Simulation summary

[ωB97M-V/SMD//B3LYP-D4] reaction of SiH3-Br with aqueous H3O⁺ that breaks the Si-Br bond by acid hydrolysis, 3 further explicit waters, etchant at 1 mol/L, associative path (remark: this method missed its lab check; no saddle was found, so a constrained structure stands in for it; probably too high, as the hydronium must stay beside the bond): Gibbs energy of the first transition state relative to the separated reactants (Si-O forms, 25 °C) = 54.4 kJ/mol
[ωB97M-V/C-PCM//B3LYP-D4] the aqueous cleavage of the Si-Si bond of Si(OH)3-SiH3 (a cluster model of silicon) by water, 1 further explicit water, in pure water, associative path (remark: this method missed its lab check; in ωB97M-V/SMD it lies below a neighboring minimum, so is no barrier from that side): Gibbs energy of the first transition state relative to the separated reactants (Si-O forms, 25 °C) = 66.1 kJ/mol
[r²SCAN-D4/SMD//B3LYP-D4] aqueous cleavage of the Si-N bond of Si(SiH3)(NH2)2-NHSiH3 (a cluster model of silicon-rich nitride) by HF with H3O⁺, 3 further explicit waters, etchant at 1 mol/L, its parts already together, associative path (remark: this method missed its lab check; in ωB97M-V/SMD it lies below a neighboring minimum, so is no barrier from that side): Gibbs energy of the first transition state relative to the separated reactants (Si-F forms, 25 °C) = -15.7 kJ/mol, Gibbs energy of the third transition state relative to the separated reactants (H transfer, 25 °C) = -73.9 kJ/mol
[ωB97M-V/C-PCM//B3LYP-D4] aqueous cleavage of the Sn-O bond of Sn(CH3)(OH)2-OSn(OH)2CH3 (a cluster model of a tin-oxo resist) by H2PO4⁻, 3 further explicit waters, etchant at 1 mol/L, a path on which the metal first binds the new group (remark: this method missed its lab check; the vibrations don't confirm a saddle; includes the metal's uptake of water; the metal may hold too few waters; forms with a further bridge, which can be much lower, were left out): Gibbs energy of the first transition state relative to the separated reactants (Sn-O forms, 25 °C) = -11.8 kJ/mol
[PBE0-D3(BJ)/SMD//B3LYP-D4] HF-promoted cleavage of the Si–F bond by H2O in aqueous Si(OSiH3)3–F (a model cluster for fluorinated SiO2), 3 further explicit waters, etchant at 1 mol/L, associative path (remark: this method missed its lab check; in ωB97M-V/SMD it lies below a neighboring minimum, so is no barrier from that side): Gibbs energy of the first transition state relative to the separated reactants (Si-O forms and H transfer, 25 °C) = 67.3 kJ/mol
[ωB97M-V/SMD//B3LYP-D4] Si–O bond scission by the F⁻ ion in water for the SiH2(OSiH3)–OSiH3 cluster model of hydrogen silsesquioxane (HSQ), 3 further explicit waters, etchant at 1 mol/L, associative path (remark: this method missed its lab check; no saddle was found, so a constrained structure stands in for it): Gibbs energy of the first transition state relative to the separated reactants (Si-F forms, 25 °C) = 117.9 kJ/mol, Gibbs energy of the second transition state relative to the separated reactants (Si-O breaks, 25 °C) = 68.5 kJ/mol
[r²SCAN-D4/SMD//B3LYP-D4] aqueous oxidation of the Si-H bond of Si(OSiH3)(SiH3)2-H (a cluster model of silicon's native oxide) by H2O2, 3 further explicit waters, etchant at 1 mol/L, multistep oxidation (remark: this method missed its lab check; in ωB97M-V/SMD it lies below a neighboring minimum, so is no barrier from that side): Gibbs energy of the first transition state relative to the separated reactants (Si-O forms and 2 H transfers, 25 °C) = 58.5 kJ/mol
[ωB97M-V/C-PCM//B3LYP-D4] breaking of the Si-O bond in a cluster model of SiO2, Si(OSiH3)2F-OSiH3, on reaction with HCl in the aqueous phase, 3 further explicit waters, etchant at 1 mol/L, its parts already together, associative path (remark: this method missed its lab check; in ωB97M-V/SMD it lies below a neighboring minimum, so is no barrier from that side): Gibbs energy of the first transition state relative to the separated reactants (Si-Cl forms, 25 °C) = 82.2 kJ/mol
[DLPNO-CCSD(T)/CBS//B3LYP-D4 plus ωB97M-V/SMD solvation] HF-assisted water attack on Si(SiH3)3–Br (molecular model of halogen-etched silicon) with Si–Br bond rupture in aqueous solution, 3 further explicit waters, etchant at 1 mol/L, associative path (remark: this method missed its lab check; no saddle was found, so a constrained structure stands in for it): Gibbs energy of the first transition state relative to the separated reactants (Si-O forms, 25 °C) = 42.9 kJ/mol
[ωB97M-V/SMD//B3LYP-D4] aqueous oxidation of the Si-Si bond of Si(OH)-Si across the dimer of a nine-atom cage cut from Si(100) and capped with H (a cluster model of silicon) by H2O2, 3 further explicit waters, etchant at 1 mol/L, multistep oxidation (remark: this method missed its lab check; in ωB97M-V/SMD it lies below a neighboring minimum, so is no barrier from that side): Gibbs energy of the first transition state relative to the separated reactants (Si-O forms and H transfer, 25 °C) = 74.0 kJ/mol
[r²SCAN-D4/SMD//B3LYP-D4] breaking of the Ga-P bond in a cluster model of GaP, Ga(OH)2(H2O)-PH2, on reaction with HCl in the aqueous phase, 3 further explicit waters, etchant at 1 mol/L, its parts already together, a path on which the metal first binds the new group (remark: this method missed its lab check; the vibrations don't confirm a saddle; includes the metal's uptake of water; the metal may hold too few waters): Gibbs energy of the first transition state relative to the separated reactants (Ga-Cl forms, 25 °C) = -11.9 kJ/mol
[ωB97M-V/SMD//B3LYP-D4] Ge–H bond oxidation by peracetic acid (PAA) in water for the Ge(SiH3)F2-H cluster model of SiGe, 3 further explicit waters, etchant at 1 mol/L, multistep oxidation (remark: this method missed its lab check; in ωB97M-V/SMD it lies below a neighboring minimum, so is no barrier from that side): Gibbs energy of the first transition state relative to the separated reactants (Ge-O forms and H transfer, 25 °C) = 28.2 kJ/mol
[ωB97M-V/SMD//B3LYP-D4] silicon–carbon bond cleavage by the F⁻ ion in water for SiC or SiCO modeled as the cluster Si(OH)3-CH2SiH3, 3 further explicit waters, etchant at 1 mol/L, associative path (remark: this method missed its lab check; in ωB97M-V/SMD it lies below a neighboring minimum, so is no barrier from that side): Gibbs energy of the first transition state relative to the separated reactants (Si-F forms, 25 °C) = 42.9 kJ/mol
[ωB97M-V/SMD//B3LYP-D4] wet-chemical oxidation of the Si-H bond in Si(OH)F2-H with an aqueous H2O2 solution, 3 further explicit waters, etchant at 1 mol/L, multistep oxidation (remark: this method missed its lab check; in ωB97M-V/SMD it lies below a neighboring minimum, so is no barrier from that side): Gibbs energy of the first transition state relative to the separated reactants (Si-O forms and H transfer, 25 °C) = 35.5 kJ/mol
[PBE0-D3(BJ)/SMD//B3LYP-D4] Si–Ge bond cleavage in Si(GeH3)2F-GeH3 (a cluster model of SiGe) by F⁻ in aqueous solution, 3 further explicit waters, etchant at 1 mol/L, associative path (remark: this method missed its lab check; no saddle was found, so a constrained structure stands in for it; in ωB97M-V/SMD it lies below a neighboring minimum, so is no barrier from that side): Gibbs energy of the first transition state relative to the separated reactants (Si-F forms, 25 °C) = 35.7 kJ/mol, Gibbs energy of the third transition state relative to the separated reactants (Si-O forms, 25 °C) = 58.9 kJ/mol
[r²SCAN-D4/SMD//B3LYP-D4] the aqueous cleavage of the Ge-O bond of GeF3-OSiH3 (a cluster model of SiGe's oxide) by OH⁻, 3 further explicit waters, etchant at 1 mol/L, associative path (remark: this method missed its lab check; no saddle was found, so a constrained structure stands in for it; in ωB97M-V/SMD it lies below a neighboring minimum, so is no barrier from that side): Gibbs energy of the first transition state relative to the separated reactants (Ge-O forms and H transfer, 25 °C) = 31.8 kJ/mol
[ωB97M-V/C-PCM//B3LYP-D4] breaking of the Ga-N bond in a cluster model of GaN, GaCl2(H2O)-NH2, on reaction with H3PO4 in the aqueous phase, 3 further explicit waters, etchant at 1 mol/L, a path on which the metal first binds the new group (remark: this method missed its lab check; in ωB97M-V/SMD it lies below a neighboring minimum, so is no barrier from that side; includes the metal's uptake of water; the metal may hold too few waters): Gibbs energy of the first transition state relative to the separated reactants (Ga-O forms, 25 °C) = 9.1 kJ/mol
[ωB97M-V/SMD//B3LYP-D4] splitting of the germanium model compound Ge(GeH3)(OH)2-GeH3 at the Ge-Ge bond by the NH2O⁻ anion in water, 3 further explicit waters, etchant at 1 mol/L, associative path (remark: this method missed its lab check; no saddle was found, so a constrained structure stands in for it): Gibbs energy of the first transition state relative to the separated reactants (Ge-O forms, 25 °C) = 19.2 kJ/mol
[LC-ωPBE-D3(BJ)/SMD//B3LYP-D4] the aqueous cleavage of the Si-C bond of Si(OH)3-CH2SiH3 (a cluster model of SiC or SiCO) by H3PO4, 3 further explicit waters, etchant at 1 mol/L, dissociative path (remark: this method missed its lab check; in ωB97M-V/SMD it lies below a neighboring minimum, so is no barrier from that side): Gibbs energy of the first transition state relative to the separated reactants (H transfer, 25 °C) = 142.6 kJ/mol, Gibbs energy of the second transition state relative to the separated reactants (Si-C breaks and H transfer, 25 °C) = 139.1 kJ/mol, Gibbs energy of the third transition state relative to the separated reactants (H transfer, 25 °C) = 128.7 kJ/mol
[ωB97M-V/C-PCM//B3LYP-D4] the aqueous cleavage of the Si-O bond of Si(OH)2-O in the ring Si(OH)2O(SiH2O) (a cluster model of strained SiO2) by OH⁻, 3 further explicit waters, etchant at 1 mol/L, associative path (remark: this method missed its lab check; in ωB97M-V/SMD it lies below a neighboring minimum, so is no barrier from that side): Gibbs energy of the first transition state relative to the separated reactants (Si-O forms, 25 °C) = 6.5 kJ/mol, Gibbs energy of the third transition state relative to the separated reactants (2 H transfers, 25 °C) = 1.3 kJ/mol
[ωB97M-V/SMD//B3LYP-D4] the aqueous cleavage of the Si-Si bond of Si(SiH3)2F-SiH3 (a cluster model of silicon) by HF2⁻, 3 further explicit waters, etchant at 1 mol/L, associative path (remark: this method missed its lab check; no saddle was found, so a constrained structure stands in for it): Gibbs energy of the first transition state relative to the separated reactants (Si-F forms, 25 °C) = 42.6 kJ/mol
[LC-ωPBE-D3(BJ)/SMD//B3LYP-D4] aqueous-phase Ta–O bond scission in the Ta2O5 cluster model TaO(OH)2-OTaO(OH)2 by HO2⁻ without O–O cleavage in the anion, 3 further explicit waters, etchant at 1 mol/L, a path on which the metal first binds the new group (remark: this method missed its lab check; in ωB97M-V/SMD it lies below a neighboring minimum, so is no barrier from that side; includes the metal's uptake of water; the metal may hold too few waters; forms with a further bridge, which can be much lower, were left out): Gibbs energy of the first transition state relative to the separated reactants (Ta-O forms, 25 °C) = -89.1 kJ/mol, Gibbs energy of the second transition state relative to the separated reactants (H transfer, 25 °C) = -114.4 kJ/mol
[PBE0-D3(BJ)/SMD//B3LYP-D4] the aqueous cleavage of the Si-O bond of Si(OH)3-OB(OH)3⁻ (a cluster model of borosilicate glass) by water, 3 further explicit waters, in pure water, associative path (remark: this method missed its lab check; in ωB97M-V/SMD it lies below a neighboring minimum, so is no barrier from that side): Gibbs energy of the first transition state relative to the separated reactants (Si-O forms and H transfer, 25 °C) = 63.4 kJ/mol
[r²SCAN-D4/SMD//B3LYP-D4] Ge-Si bond-breaking step in wet etching of SiGe (modeled by the GeH(SiH3)F-SiH3 cluster) by liquid water, 3 further explicit waters, in pure water, associative path (remark: this method missed its lab check; no saddle was found, so a constrained structure stands in for it): Gibbs energy of the first transition state relative to the separated reactants (Ge-O forms, 25 °C) = 25.9 kJ/mol
[ωB97M-V/SMD//B3LYP-D4] aqueous cleavage of the Si-O bond of Si-OH at a corner of the cube Si8O12, whose other corners bear H (a cluster model of SiO2) by HF, 3 further explicit waters, etchant at 1 mol/L, associative path (remark: this method missed its lab check; in ωB97M-V/SMD it lies below a neighboring minimum, so is no barrier from that side): Gibbs energy of the first transition state relative to the separated reactants (Si-F forms and H transfer, 25 °C) = 22.7 kJ/mol
[PBE0-D3(BJ)/SMD//B3LYP-D4] GeHF2-GeH3 + F⁻ reaction in water (Ge-Ge cleavage, Ge cluster model), 3 further explicit waters, etchant at 1 mol/L, associative path (remark: this method missed its lab check; no saddle was found, so a constrained structure stands in for it; in ωB97M-V/SMD it lies below a neighboring minimum, so is no barrier from that side): Gibbs energy of the first transition state relative to the separated reactants (Ge-F forms, 25 °C) = 34.7 kJ/mol
[ωB97M-V/C-PCM//B3LYP-D4] aqueous cleavage of the Si-O bond of Si(CH3)-O at a corner of the cage Si4O6, whose other corners bear H (a cluster model of a low-k organosilicate) by HF with H3O⁺, 3 further explicit waters, etchant at 1 mol/L, its parts already together, associative path (remark: this method missed its lab check; in ωB97M-V/SMD it lies below a neighboring minimum, so is no barrier from that side): Gibbs energy of the first transition state relative to the separated reactants (Si-F forms and 2 H transfers, 25 °C) = 74.8 kJ/mol
[ωB97M-V/SMD//B3LYP-D4] oxidation of the Si-Si linkage in Si(OH)3-SiH3 (a molecular model of silicon) in aqueous media with H2O2 as the oxidant, 2 further explicit waters, etchant at 1 mol/L, multistep oxidation (remark: this method missed its lab check; in ωB97M-V/SMD it lies below a neighboring minimum, so is no barrier from that side): Gibbs energy of the first transition state relative to the separated reactants (Si-O forms and 2 H transfers, 25 °C) = 77.7 kJ/mol, Gibbs energy of the second transition state relative to the separated reactants (H transfer, 25 °C) = 76.8 kJ/mol
[PBE0-D3(BJ)/SMD//B3LYP-D4] NH3-facilitated water attack on cluster-modeled SiGe (Ge(SiH3)(OH)2-SiH3) with Ge-Si bond rupture in an aqueous medium, 3 further explicit waters, etchant at 1 mol/L, associative path (remark: this method missed its lab check; in ωB97M-V/SMD it lies below a neighboring minimum, so is no barrier from that side): Gibbs energy of the first transition state relative to the separated reactants (Ge-O forms and H transfer, 25 °C) = 46.0 kJ/mol
[r²SCAN-D4/SMD//B3LYP-D4] aqueous cleavage of the Si-N bond of SiF3-N(SiH3)2 (a cluster model of silicon nitride) by HO2⁻ (keeping its O-O bond), 3 further explicit waters, etchant at 1 mol/L, associative path (remark: this method missed its lab check; no saddle was found, so a constrained structure stands in for it; in ωB97M-V/SMD it lies below a neighboring minimum, so is no barrier from that side): Gibbs energy of the first transition state relative to the separated reactants (Si-O forms, 25 °C) = 17.8 kJ/mol
[LC-ωPBE-D3(BJ)/SMD//B3LYP-D4] the aqueous oxidation of the Si-Si bond of SiH2(OH)-SiH2PH2 (a cluster model of phosphorus-doped silicon) by H2O2, 3 further explicit waters, etchant at 1 mol/L, multistep oxidation (remark: this method missed its lab check; in ωB97M-V/SMD it lies below a neighboring minimum, so is no barrier from that side): Gibbs energy of the first transition state relative to the separated reactants (Si-O forms and H transfer, 25 °C) = 76.2 kJ/mol
[DLPNO-CCSD(T)/CBS//B3LYP-D4 plus ωB97M-V/SMD solvation] the aqueous cleavage of the Si-O bond of SiF2-O in the ring SiF2O(SiH2O) (a cluster model of strained SiO2) by water, 3 further explicit waters, in pure water, associative path (remark: this method missed its lab check; no saddle was found, so a constrained structure stands in for it; in ωB97M-V/SMD it lies below a neighboring minimum, so is no barrier from that side): Gibbs energy of the first transition state relative to the separated reactants (Si-O forms, 25 °C) = 25.3 kJ/mol